First-principles data

compound	symmetry	case	theory	remark	result
V_In with 2 added H near the a-HfO₂/a-In₃GaZn₂O₈ interface	-	3.2 Å into the amorphous In3GaZn2O8 from interface 1	HISS	one site in one model; the glass itself may hold the carrier; the passivant doesn't stay bonded at the defect; includes a wider rearrangement of the stack; the same calculation in HSE06 missed its lab check	transition level above valence band of amorphous In3GaZn2O8 (+2/+1) 0.67 eV
SiH₂CH₃ adsorbed on the Si-terminated TaSi₂(101̄2) surface	-	-	rev-vdW-DF2	this method missed its lab check	formation energy (against CH4(g), SiH4(g) and H2(g)) -0.83 eV
NiSi	#62	Siᵢ defect	r2SCAN meta-GGA	this method missed its lab check on diffusion in compounds; its lowest form is Si on Ni's site plus Ni interstitial	migration barrier (along c) 1.14 eV; activation energy of diffusion, formation plus migration (along c, stoichiometric crystal at 300 °C) 4.04 eV; migration barrier counted from the lowest metastable state on its path (along c) 0.42 eV
amorphous Ta₂O₅ film surface with an areal OH density of 4.7/nm²	-	MoCl5 adsorbed on a full inhibitor layer of acetylacetone (enol) (bound by Hacac + OH* → C5H7O2* + H2O; 3.1 per nm²), less one molecule per cell,, 1.27 nm² cell	optB88-vdW//r²SCAN+rVV10	not checked against measurements; one patch of a glass that a learned potential made; the slab has a lower form	molecular adsorption energy (negative if bound) -1.54 eV
hydroxyl-terminated α-Al₂O₃(0001) at a bridging OH coverage of 15.3 nm⁻²	-	Ti atom (in C9H21O3Ti; bonded to 3 O, and to 3 O of the surface) of the adsorbed product of the step O-H* + Ti(OiPr)4 → O-Ti(OiPr)3* + iPrOH, coverage 0.73 per nm²	HSE06 ΔSCF on r²SCAN+rVV10 geometries	its lab check passed, but had no case like this; its calibration, in a metal, may not carry over; the product may have lower forms; less sure for a transition metal in a compound	core-level Ti 2p3/2 binding energy (from the vacuum level of the adsorbate-free surface, calibrated to one measured line) 461.58 eV
CoCl₂(101̄4) with one added CoCl₂ unit	-	reaction Co(CH3)* + Cl* → CoCl(CH3)(g) at the added Co atom (originally bonded to 4 Cl), 1.49 nm² cell	RPBE//r²SCAN+rVV10	not checked against measurements; another spin state is close in energy; its electronic state is in doubt	desorption energy of the etch product 0.51 eV
free pair of neutral lithium and selenium atoms	-	lowest electronic state found, positive if the Se end is positive	scalar-relativistic r²SCAN	-	dipole moment (0.1 Å apart) 2.04 D; dipole moment (0.125 Å apart) 2.59 D; dipole moment (0.15 Å apart) 3.03 D; dipole moment (0.2 Å apart) 3.38 D; dipole moment (0.25 Å apart) 3.56 D; dipole moment (0.3 Å apart) 3.69 D
amorphous-phase InGaZnO₄	-	nearest metal to an H on metal at an O vacancy holding one H (charge +1)	LAK ΔSCF on r²SCAN geometries	not checked against measurements; a learned potential made the glass; without the cell's charged background, about 0.2 eV higher per unit of positive charge; some sites aren't minima in HSE06; some sites include a lasting rearrangement of the glass	core-level Zn 2p binding-energy shift (relative to its element's mean in the defect-free film, lowest of 17 sites where that is Zn) -0.23 eV; core-level Zn 2p binding-energy shift (relative to its element's mean in the defect-free film, highest of 17 sites where that is Zn) 1.12 eV; core-level Zn 2p binding-energy shift (relative to its element's mean in the defect-free film, mean over the 12 sites where it's bonded to 3 O and 1 H) 0.35 eV; core-level Zn 2p binding-energy shift (relative to its element's mean in the defect-free film, mean over the 4 sites where it's bonded to 4 O and 1 H) 0.13 eV
gas-phase ion-pair dissociation e⁻ + AsOI₂ → AsOI⁺ + I⁻ + e⁻	-	-	r²SCAN-D4//ωB97X-D3(BJ)	not checked against measurements	thermochemical threshold energy at 0 K 7.23 eV
cyclo[CCHCH(O)CH₂CH₂CH]* + O* → cyclo[CCCH₂CH₂CH(O)CH]* + OH* on Ru(0001)	-	-	r²SCAN+rVV10//rev-vdW-DF2	the same calculation in rev-vdW-DF2 missed its lab check	activation barrier from the separately adsorbed reactants 1.49 eV
bare Co(0001)	-	N atom (bonded to 3 Co of the surface) of reacted NF3 (split into N (on Co) and 3 × F (on Co)), coverage 1.19 per nm²	r²SCAN+rVV10	other products may be lower	shortest bond length N-Co (to the surface) 1.76 Å; longest bond length N-Co (to the surface) 1.86 Å; height above the adsorbate-free surface's top heavy atom 1.1 Å
missing O atom with H added, near the boundary of amorphous Al₂O₃ on amorphous InGa₃Zn₂O₈	-	2.6 Å into the amorphous InGa3Zn2O8 from interface 1	HSE06 hybrid DFT	one site in one model; shallow levels aren't counted; the passivant doesn't stay bonded at the defect; includes a wider rearrangement of the stack	stable charge with the Fermi level at the VBM of amorphous InGa3Zn2O8 3 e; stable charge with the Fermi level at the CBM of amorphous InGa3Zn2O8 1 e
fcc Rh(111) with one adsorbed Rh atom per cell	-	100 Å² surface cell	r2SCAN meta-GGA	-	mean Rh-Rh bond length between added atoms and the substrate 2.45 Å
adsorbed CF₃ on a fluorinated monoclinic HfO₂ (1̄11) surface carrying 18.3 F atoms per nm²	-	coverage 0.76 per nm², intact	r²SCAN+rVV10	not checked against measurements; the surface is metastable, as it has a lower form	adsorption energy (negative if bound) -0.32 eV
clean (110) surface of RuAl	-	F atom (bonded to Al and Ru of the surface) of reacted ClF3 (split into Cl (on Al and Ru), F (on Al and Ru) and 2 × F (on Al)), coverage 1.00 per nm²	r²SCAN ΔSCF on r²SCAN+rVV10 geometries	its lab check passed, but had no case like this; other products may be lower	core-level F 1s binding energy (from the Fermi level, calibrated to one measured line) 684.19 eV
γ-TiAl(110) slab with one Sn-for-Al substitution in the top atomic layer of its Al-terminated surface	-	indices of the four-atom cell	r²SCAN+rVV10 on rescaled rev-vdW-DF2 geometries	the same calculation in rev-vdW-DF2 missed its lab check on pure metals; the slab may have a lower magnetic state	substitution energy (Sn taken from solid α-Sn, Al returned to solid Al) -0.53 eV; segregation energy (from the like site 5.5 Å deep, negative if this site is favored) -0.75 eV
MoN	#62	vacancy-mediated migration of Cu, on Mo's site, paired with a vacancy of Mo, axes b < c < a	r2SCAN meta-GGA	this method missed its lab check; the perfect host can distort, which makes this less sure; a structure wasn't relaxed in its final electronic state	activation energy of diffusion at a fixed vacancy concentration 2.23 eV
β-Si3N4	P63/m	interstitial O next to interstitial O, charge -1, spin 1/2, about C1 symmetry, nucleus: Si with 4 N at 1.72 to 1.75 Å, 2.65 Å from the atom with the most spin	PBEsol on HSE06 geometries	the isotropic part lacks core polarization	isotropic ²⁹Si hyperfine coupling a -50.5 MHz; axial ²⁹Si hyperfine coupling b (A∥ = a + 2b) -4.37 MHz
the aqueous reaction HCl + Ge(OH)3(OGe(OH)3) → GeCl(OH)3 + Ge(OH)4	-	undissociated molecules at 1 mol/L in pure water, no explicit solvent	ωB97M-V/C-PCM//B3LYP-D4	checked against only a few measurements	Gibbs energy of reaction at 25 °C -25.5 kJ/mol
zinc-blende GaAs	F-43m	interstitial Zn, in the lowest form on its migration path	HSE06 hybrid DFT	the same calculation in r2SCAN missed its lab check	relaxation volume (charge +2, Fermi level at the valence band top) 18.8 Å³; relaxation volume (charge +2, Fermi level at the conduction band bottom) 56.3 Å³
free pair of neutral sodium and tantalum atoms	-	lowest electronic state found, head-on collision, by centre-of-mass energy	scalar-relativistic Hartree-Fock	not checked against measurements; lacks spin-orbit coupling, which matters here	distance of closest approach (at 1 eV) 2.384 Å; distance of closest approach (at 3 eV) 2.016 Å; distance of closest approach (at 10 eV) 1.591 Å; distance of closest approach (at 30 eV) 1.293 Å; distance of closest approach (at 100 eV) 0.991 Å
Si vacancy near the interface of coherently strained Si₀.₅Ge₀.₅ on a Si(001) substrate	-	3.5 Å into the Si0.5Ge0.5 from interface 1, at a site bonded to 2 Ge + 2 Si, Fermi level at the VBM of Si0.5Ge0.5, against Si	HSE06 hybrid DFT	one site in one model; not checked against measurements	formation energy (charge 0) 3.19 eV; formation energy (charge -1) 3.56 eV; formation energy (charge -2) 4.07 eV
bare Al₀.₅Ga₀.₅As(110) surface	-	reaction AsH3(g) → AsH2* + H* (dissociative adsorption; AsH2 goes to the Ga atom and H to the As atom) at two bonded surface atoms (bare Ga and bare As), 1.36 nm² cell	RPBE//r²SCAN+rVV10	r2SCAN+rVV10 missed its lab check on barriers; one random arrangement of the alloy	activation barrier (from the adsorbed state) 1.19 eV; transition-state energy (relative to the separated reactants) 1.14 eV; reverse barrier 1.23 eV
methylated amorphous SiO2 (a model of SiOCH), with 2.8 Si-CH3 and 1.4 OH per nm²	-	reaction O-H* + HfI4 → O-HfI3* + HI, 1.45 nm² cell, gas at 10 Pa	transition-state theory on ωB97M-V//r²SCAN+rVV10	r2SCAN+rVV10 missed its lab check on sticking probabilities; one patch of a glass that a learned potential made; the slab may have a lower form	log10 of the net rate per site in s⁻¹, ignoring competing reactions (150 °C) 3.6; log10 of the net rate per site in s⁻¹, ignoring competing reactions (250 °C) 2.7; log10 of the net rate per site in s⁻¹, ignoring competing reactions (350 °C) 2.1; log10 of the net rate per site in s⁻¹, ignoring competing reactions (450 °C) 1.6
C on Si's site near the interface of SiO2 on the polar faces of 4H-SiC	-	3.2 Å into the 4H-SiC from interface 1, the Si face, (0001), of 4H-SiC against SiO2, at a site bonded to 4 C	HSE06 hybrid DFT	one site in one model; this method missed its lab check	effective correlation energy U (charge 0) 3.74 eV
wurtzite AlN	#186	C_N defect, charge -1	DFT (PBEsol)	-	on-site force constant of C (softest direction) 22.4 eV/Å²; on-site force constant of C (intermediate direction) 25.6 eV/Å²; on-site force constant of C (stiffest direction) 25.6 eV/Å²
gas-phase dissociation ZnEt2(thf) → ZnEt2 + THF	-	thf: tetrahydrofuran	ωB97M-V//ωB97X-D3(BJ)	not checked against measurements	bond dissociation energy at 0 K 0.35 eV
wurtzite GaN with 16.7% Mg and 16.7% Ti on the cation sublattice	-	(0001) film at 0% biaxial strain, one quasi-random Ga32Mg8Ti8N48 cell	DFT (PBEsol)	the same calculation in HSE06 missed its lab check	theoretical band gap (counting any defect levels) 1.57 eV
a-HfO₂/a-InGaZnO₄ interface with a nearby oxygen vacancy	-	1.4 Å into the amorphous InGaZnO4 from interface 1, at a site bonded to 1 Ga + 2 Zn	HSE06 hybrid DFT	one site in one model; the carrier is trapped on other atoms nearby	net spin moment (charge state 0) 0.00 μB; shortest distance across the vacancy, Ga-Zn (charge state 0) 3.74 Å
HfCp2Me2 adsorbed on TiN(111), with a full layer of NH in the places of the next N	-	coverage 1.08 per nm², intact	r²SCAN+rVV10	an idealized termination	net Bader charge on the adsorbate -0.01 e; work function change on adsorption 0.28 eV
gas-phase dissociation Ru(iPrCp)2⁺ → Ru(iPrCp) + iPrCp⁺ (rearranged)	-	-	ωB97M-V//ωB97X-D3(BJ)	not checked against measurements	dissociation energy at 0 K 6.15 eV
p(2×1)-O/Mo(110) (0.5 ML, threefold hollow)	-	N atom (bonded to O and N, and to 2 Mo of the surface) of intact adsorbed N2O, coverage 0.89 per nm²	PBEsol ΔSCF on r²SCAN+rVV10 geometries	not checked against measurements; at best metastable, as a reacted form is lower	core-level N 1s binding-energy shift (relative to N bonded to N and O in gaseous N2O, after adding the adsorbate-free surface's work function) -6.55 eV